Calculated properties

r2SCAN+rVV10 run on clean Mo(110) surface, full inhibitor layer of trimethoxy(propyl)silane (bound by Si(nPr)(OMe)3 → SiC5H13O2* + CH2O* + ½ H2), in-plane cell area 1.54 nm², areal density of 2.0 molecules/nm² (remark: the first product reacted further) finished: largest opening diameter after removal of the most weakly bound molecule = 4.0 Å, van der Waals footprint of the molecules as a fraction of the surface area = 0.97, maximum opening diameter = 0.8 Å, mean molecular height above the surface, measured to the topmost atom = 6.0 Å